According to rev-vdW-DF2, the reaction Ru(CF3C(O)CC(CF3)O)(hfac)* → Ru(hfac)* + CF3C(O)CC(CF3)O* on Ru(0001) (hfac: hexafluoroacetylacetonate) (remark: this method puts whole depositions too far uphill) has a reaction energy (each species adsorbed separately) of 0.27 eV.

At the rev-vdW-DF2//r2SCAN+rVV10 level, the reaction B2H6 → B2H5* + H* on bare Ge(100), with buckled dimers (p(2×2)) (1.28 nm² cell) (remark: not checked against measurements; other bonds change too) shows a reaction energy (from the separated reactants to the adsorbed products) of -0.91 eV.

At the rev-vdW-DF2 level, H2* + Cl* → HCl* + H* over Mo(110) at an Cl precoverage of 8.9 per nm² (in-plane cell area 1.12 nm²) (remark: not checked against measurements; the layer rearranges into a higher form than its reference, and a lower one may exist) shows a reaction energy (each species adsorbed separately) of 0.29 eV.

At the r2SCAN+rVV10 level, the reaction O-[C4H12NSi]* + MoO2Br2 → O-MoOBr2(O[C4H12NSi])* at a full inhibitor layer of bis(dimethylamino)dimethylsilane (bound by SiMe2(NMe2)2 + H* → SiC4H12N* + C2H7N; 1.8 per nm²) on amorphous Al2O3 with 7.2 OH per nm² (1.11 nm² cell) (remark: not checked against measurements; one patch of a glass that a learned potential made; the slab has a lower form) shows a reaction energy (from the separated reactants to the adsorbed products) of -0.85 eV.

At the optB88-vdW//rev-vdW-DF2 level, the reaction Mo((CH3)3CN)2(N(CH3)2)2(NH)* → Mo((CH3)3CN)2(N(CH3)2)2* + NH* on Mo/N-terminated β-Mo2N(001) (remark: this method puts whole depositions too far uphill) shows a reaction energy (each species adsorbed separately) of -1.36 eV.

At the RPBE//rev-vdW-DF2 level, H2O* → OH* + H* on Rh(211) (remark: not checked against measurements) shows a reaction energy (each species adsorbed separately) of -0.40 eV.

At the rev-vdW-DF2//r2SCAN+rVV10 level, the etch step (*Ge)2(*GeH)SiH + H2O2(g) → (*Ge)2SiH(OH) + *GeH(OH) (H2O2 breaking the Si-Ge dimer bond) on Si0.5Ge0.5(100)-(2×1) with one H per dimer atom (initial bond lengths at one Si site: Si–H 1.49 Å, Si–Ge 2.38, 2.39, 2.44 Å, cell area 1.22 nm²) (remark: not checked against measurements; one random arrangement of the alloy) shows a reaction energy (from the separated reactants to the product) of -4.38 eV.

According to RPBE//rev-vdW-DF2, CH3C(C)CH* → CH3CC* + CH* on W(110) (remark: not checked against measurements) has a reaction energy (each species adsorbed separately) of -1.23 eV.